According to PBEsol ΔSCF on r2SCAN+rVV10 geometries, a C atom (bonded to 3 H and C; one of 3 alike) of intact adsorbed AlEt3 on Si(100)-(2×1):H,NH2 with one of each on every dimer and all NH2 along the same edge of the row (coverage = 0.85/nm2) (remark: not checked against measurements) has a shift in carbon 1s binding energy from that of carbon bonded to 3 H and one C in the gas-phase AlEt3 monomer of -1.84 eV.
At the r2SCAN on HSE06 geometries level, F on O's site next to F on O's site in monoclinic ZrO2 (P21/c) (charge +1, spin 1/2, on the O site with 3 Zr at a mean 2.09 Å and the O site with 3 Zr at a mean 2.09 Å, about C1 symmetry, nucleus: Zr with 7 O at 2.05 to 2.25 Å, 3.34 Å from the atom with the most spin) (remark: hardly checked against measurements for such a metal; much of the isotropic part may be the PAW potential's error; the isotropic part is numerically unsure by about 3 MHz; the orbital term is left out, and may be large; the isotropic part lacks core polarization; in a test radical the isotropic part was over 25% off the all-electron value) shows an isotropic hyperfine parameter a for zirconium-91 of -4.37 MHz.
At the r2SCAN+rVV10 on r2SCAN geometries level, one extra W atom in amorphous SiC:H containing 42% H (ensemble mean over amorphous models, lowest-energy site in each) (remark: not checked against measurements; the glass is a bond-switching model; charge or spin leaves the guest in some cells; inside a band) shows a (+2/+3) thermodynamic transition level above the valence band edge of -0.94 eV.
At the binary-encounter-Bethe (BEB) theory on Hartree-Fock orbitals with an ωB97M-V threshold level, gaseous VHEt3 (name: triethylhydridovanadium) (remark: not checked against measurements) shows a total electron-impact ionization cross section Q_ion(8 eV) of 0.0467 Å², a total electron-impact ionization cross section Q_ion(10 eV) of 0.226 Å², a total electron-impact ionization cross section Q_ion(12 eV) of 0.874 Å², a total electron-impact ionization cross section Q_ion(15 eV) of 2.68 Å², a total electron-impact ionization cross section Q_ion(20 eV) of 7.28 Å² and a total electron-impact ionization cross section Q_ion(30 eV) of 14.0 Å².
According to r²SCAN, an extra O atom in amorphous Ta39Al14N47 (in one cell, at the most stable site, with nearby atoms Al 1.74, Ta 2.12, Ta 2.16 Å away) (remark: a most stable site has a host atom moved to another place, and a lower one may have been missed; a learned potential made the glass) has an O Bader charge of -1.44 e, an approx. partial volume V_O of 7.6 Å3 and a maximum host-atom displacement d_max (found for nitrogen) of 1.88 Å.
According to HSE06 on r2SCAN geometries, heavily Sn-doped InAlP2 (P-4m2) with 6.25% substitution on the In sublattice (6.8×10²⁰ cm⁻³) (chemically ordered alloy, periodic neutral impurities, r2SCAN lattice of the undoped host, spin-orbit coupling neglected) (remark: not checked against measurements; its carriers are neither clearly free nor bound) has a computed Δ(EC − EV) on doping for the host-like band edges of -0.029 eV.
At the RPBE ΔSCF on r2SCAN+rVV10 geometries level, a Cl atom (bonded to Hf) of intact adsorbed HfCl4 on adsorbate-free Pd(111) (coverage = 0.95/nm2) (remark: its lab check passed, but had no case like this; a charge-transfer final state, so the main line may lie higher) shows a Cl 2p3/2 core-level binding energy relative to EF (calibrated against one experimental peak) of 197.83 eV.
According to r²SCAN, an O atom (neighbours Zn at 1.89 Å (which has 3 O), Zn at 1.95 Å (4 O), Zn at 1.98 Å (4 O), Zn at 2.03 Å (4 O); 3.03 Å from the defect) at an O vacancy with one H 2.6 Å away (charge +1; as H on metal; the missing O was bonded to 1 In and 3 Zn; the metals nearest to the vacant site are Zn at 2.4 Å, Zn at 2.6 Å, Zn at 2.7 Å, In at 2.9 Å and Zn at 3.1 Å) in amorphous indium zinc oxide with an atomic In:Zn ratio of 1:5 (remark: such values missed their lab check; a learned potential made the glass; includes a lasting rearrangement of the glass) has a C_Q(¹⁷O) of 3.41 MHz and an electric-field-gradient (EFG) asymmetry η of 0.61.
According to RPBE at r2SCAN's lattice, B on Ga's site next to Fe on Ga's site in wurtzite GaN (P63mc) (charge 0, C1 symmetry, local vibrational mode: the 3rd highest of 7) (remark: may lie within the host's longitudinal optical band) has a harmonic vibrational frequency of 747 cm⁻¹.
At the PBEsol level, a cluster of 2 Bi atoms on the bare RuAl(110) surface (lowest total energy among the structures sampled, no cluster-surface reaction) (remark: the same calculation in r2SCAN+rVV10 missed its lab check) shows a per-atom dissociation energy of the supported cluster into isolated adatoms of 0.05 eV, a detachment energy of one atom to an isolated adatom of 0.10 eV and a per-atom atomisation energy of the adsorbed cluster into gas-phase atoms, leaving the clean slab of 4.25 eV.
At the r²SCAN level, Ti2AlN (P6_3/mmc) (MAX phase, (0001)[2-1-10] shear, other stresses relaxed) shows a true shear stress at a shear strain of 15.4% of 14.5 GPa, a true shear stress at a shear strain of 17.5% of 14.1 GPa and a true shear stress at a shear strain of 21% of 7.47 GPa.
According to PBEsol + non-self-consistent spin-orbit coupling on rescaled r2SCAN geometries, a free-standing 2.2 nm thick (110) film of Os2Al3 (I4/mmm) (10 atomic layers) has a N(EF) of 0.559 states/(eV atom).